compound & symmetry & case & method & remark & E_f [eV] \\
\hline
Ag4Zn3 & Cmmm & neutral Zn monovacancy, 28-atom host supercell, Zn-rich regime & PBEsol & doubtful & 0.55 \\
Pd2Sn & P-62m & neutral Pd monovacancy (13-fold site), 27-atom host supercell, Sn-rich regime & r²SCAN & - & 0.40 \\